Computed values

GaAlZnCu₂ (space group Fmm2, #42) by SevenNet-l3i5 (machine-learned potential) → transverse speed of sound in a polycrystal 1.906 km/s, elastic Debye temperature 260.6 K
Ag7Cu2 (space group C2/m), neutral B interstitial, 36-atom cell, Cu-rich by DFT (PBEsol) → formation energy 1.48 eV
Au₄Ca₃Sr (space group P4/mmm, #123) by r2SCAN meta-GGA → density of states within about 0.4 eV of the Fermi level 0.604 states/eV per atom
MoTaZr₂C₄ (space group P1, #1) by DFT (PBEsol) → density of states within about 0.4 eV of the Fermi level 0.363 states/eV per atom
Ru₃Nb₂Ta₁₀ (space group Cm, #8) by HISS (remark: doubtful: it includes the strain energy of another functional's geometry) → energy of mixing from Nb4Ru and Ta4Ru in the R-3m structure -26.68 meV/atom
PtPdFe₄B₄ (space group P4/m, #83) by PBEsol+DMFT → largest lasting moment of a d shell in the paramagnet 1.346 μB, largest instantaneous moment of a d shell 2.143 μB, mass enhancement of the quasiparticles 3.012
ZnCd₃S₄ (space group P3m1, #156), Cu_Zn defect (site 1 of 2), 1 in every 6 substituted by PET-OMat-S (machine-learned potential) → substitution energy 1.59 eV
HfMg₂O₄ (space group Fd-3m, #227), V_Mg⁰ defect, supercell of 28 atoms by rMS-RPBEl → net spin moment of the cell 2 μB, largest spin moment on one atom 0.376 μB
ScOI (space group C2/m, #12), free-standing 2D crystal, 2-layer by rVV10 → ionization energy 5.85 eV
Co₅Ru₂(10-11) slab (space group R-3m, #166), 11.0 Å slab by DFT (PBEsol) → density of states within about 0.2 eV of the Fermi level 1.272 states/eV per atom, spin polarisation near the Fermi level -43.33 %, largest spin moment on one atom 1.866 μB
AgZrSc₄ (space group P4/mmm, #123) by DFT (PBEsol) → formation energy -0.07 eV per atom
La2Pt8P (space group Cm), neutral Pt vacancy (site 5 of 5), 33-atom cell, from the pure elements by PET-MAD-S 1.6 (machine-learned potential) → formation energy 1.75 eV
Fe2Rh5AuAl4 (space group I4/mmm) by MACE-MPA-0 (machine-learned potential) (remark: doubtful: it relaxed to a cell whose proportions differ from the given one's by over 8%) → shear modulus (Hill average) 64.61 GPa, Young's modulus (Hill average) 174.2 GPa, highest zone-centre vibration of the computed cell 318.7 cm⁻¹, Poisson's ratio (Hill average) 0.348, longitudinal speed of sound in a polycrystal 5.489 km/s, transverse speed of sound in a polycrystal 2.649 km/s
ScPt2In (space group Fm-3m), (110) surface, 4.6 Å film by DFT (PBEsol) (remark: doubtful) → density of states within about 0.2 eV of the Fermi level 0.574 states/eV per atom
Mo₂VTi₂(0001) slab (space group R-3m, #166), 4.5 Å slab by HSE06 hybrid DFT (remark: doubtful: it includes the strain energy of another functional's geometry) → surface energy 2.26 J/m²
ZnMgSr(100) slab (space group P4/nmm, #129), 9.0 Å slab by r2SCAN meta-GGA → work function 2.85 eV
Ga2AlN2As (space group Pm), neutral As-on-Ga antisite (site 1 of 4), 24-atom cell, from the pure elements by r2SCAN+D3(BJ)-ATM+SOC → formation energy 2.87 eV
GaTiF₅ (space group C2/c, #15), La_Ti defect, 1 in every 4 substituted by PBEsol+SOC → net spin moment of the cell 0.998 μB, largest spin moment on one atom 0.423 μB, largest orbital moment on one atom, in size 0.031 μB
TlKSe₃ (space group Cmc2₁, #36) by PET-MAD-S 1.6+D3(BJ) (machine-learned potential) → shear modulus (Hill average) 11.72 GPa, Young's modulus (Hill average) 29.68 GPa, Poisson's ratio (Hill average) 0.266, longitudinal speed of sound in a polycrystal 2.588 km/s, transverse speed of sound in a polycrystal 1.462 km/s, elastic Debye temperature 157.4 K
Sc₃Te₄ (space group Cmmm, #65), Te_Sc⁰ defect (site 2 of 2), supercell of 28 atoms by r2SCAN+SOC → density of states within about 0.4 eV of the Fermi level 0.243 states/eV per atom
Sn₃GaRh₄La₂ (space group C222, #21), Bi_Sn defect (4-fold site), 1 in every 9 substituted by r2SCAN+SOC → density of states within about 0.4 eV of the Fermi level 0.638 states/eV per atom
PtK₂H₄(100) slab (space group P4₂/mnm, #136), 8.3 Å slab by HSE06 hybrid DFT → electron affinity 1.43 eV
YCuIn5 (space group P4/mmm) by N12 → density of states within about 0.4 eV of the Fermi level 0.437 states/eV per atom
AlMnYS₄ (space group Imma, #74), Sn_Al defect, 1 in every 4 substituted by DFT (PBEsol) (remark: not the ground state) → density of states within about 0.4 eV of the Fermi level 0.166 states/eV per atom, spin polarisation near the Fermi level 43.48 %, net spin moment of the cell 18.95 μB, largest spin moment on one atom 4.198 μB
Pb₂RuKO₆ (space group P2₁/c, #14) by r2SCAN meta-GGA (remark: doubtful) → volume 14.7 Å³ per atom
Nb₅Te₄ (space group I4/m, #87), Cd_Nb defect (12-fold site), 1 in every 15 substituted by rMS-RPBEl → density of states within about 0.4 eV of the Fermi level 0.664 states/eV per atom
Al₄SrO₇ (space group C2/c, #15), Hf_Al defect (site 2 of 2), 1 in every 8 substituted by DFT (PBEsol) → substitution energy 1.73 eV
AlGa₄P₃Sb₂ (space group Cm, #8) by DFT (PBEsol) → shear modulus (Hill average) 41.25 GPa, Young's modulus (Hill average) 103.2 GPa, Poisson's ratio (Hill average) 0.251, Vickers hardness (empirical estimate) 6.228 GPa, longitudinal speed of sound in a polycrystal 5.195 km/s
Al₂VTi (space group P4/mmm, #123) by DFT (PBEsol) → density of states within about 0.4 eV of the Fermi level 0.780 states/eV per atom
HfSiO₄ (space group I4₁/amd, #141), Mg_Si defect, 1 in every 6 substituted by r2SCAN meta-GGA → net spin moment of the cell 1.999 μB, largest spin moment on one atom 0.298 μB
LaNi2In (space group R-3m), (10-10) surface, 7.7 Å film by SevenNet-0 (machine-learned potential) → surface energy 0.75 J/m²
ThCl₄ (space group I4₁/a, #88) by OFR2 (remark: doubtful: it includes the strain energy of another functional's geometry) → formation energy -2.37 eV per atom; vs experiment: formation enthalpy = -1186.8 kJ/mol (tetragonal, 298 K)